A tungsten-on-plutonium substitution in PuZn2 (space group Fd-3m, #227) (substituted fraction x = 1/8) was studied in PET-OMat-S (machine-learned potential), where its substitution energy E_sub equals 2.4 eV.

Within HSE06 hybrid DFT, Sb substituting for As (site 3 of 6) in InGa7P2As6 (space group Cm) (1 in 12) is found to have a substitution energy E_sub of 0.6 eV.

Y substituting for Ba in Ba2LuTaO6 (space group Fm-3m) (1 in 8) was studied in r2SCAN meta-GGA, where its substitution energy E_sub equals 1.8 eV.

Within DFT-LDA, a cadmium-on-silicon substitution in FeSi-type ruthenium monosilicide (space group P213, #198) (substituted fraction x = 1/16) (remark: doubtful: it includes the strain energy of another functional's geometry) is found to have a substitution energy E_sub of 3.2 eV.

A hafnium-on-tantalum substitution (site 2 of 2) in Ta3Mo8 (space group C2/m, #12) (substituted fraction x = 1/9) was studied in PET-OMAD-S (machine-learned potential), where its substitution energy E_sub equals 0.2 eV.

Within HSE06 hybrid DFT, a copper-on-zinc substitution (next to 4 Al and 8 Zn) in Zn3Al (space group P4/mmm, #123) (substituted fraction x = 1/24) (remark: doubtful) is found to have a substitution energy E_sub of -0.3 eV.

An oxygen-on-nitrogen substitution in OsCd2C6N6 (space group P-31m, #162) (substituted fraction x = 1/18) was studied in HSE06 hybrid DFT (remark: doubtful: it includes the strain energy of another functional's geometry), where its substitution energy E_sub equals 0.1 eV.

A niobium-on-zirconium substitution in ZrIrPt2 (space group P4/mmm, #123) (substituted fraction x = 1/8) was studied in DFT (PBEsol), where its substitution energy E_sub equals 1.2 eV.

Within r2SCAN+SOC, a nitrogen-on-carbon substitution (next to 2 Hf, 1 Mo and 3 Zr) in HfZr2MoC4 (space group P-1, #2) (substituted fraction x = 1/16) (remark: doubtful: it includes the strain energy of another functional's geometry) is found to have a substitution energy E_sub of -1.9 eV.

Au substituting for Li in Li3SrTa4O12 (space group Im-3) (1 in 6) was studied in DFT (PBEsol), where its substitution energy E_sub equals 5.3 eV.

Within PET-OMat-S (machine-learned potential), Mo substituting for V in Ta2NbVN4 (space group P-6m2) (1 in 4) is found to have a substitution energy E_sub of 1.2 eV.

A lanthanum-on-tantalum substitution (site 1 of 2) in monoclinic tantalum ditelluride (space group C2/m, #12) (substituted fraction x = 1/9) was studied in DFT-LDA (remark: doubtful: it includes the strain energy of another functional's geometry), where its substitution energy E_sub equals -0.2 eV.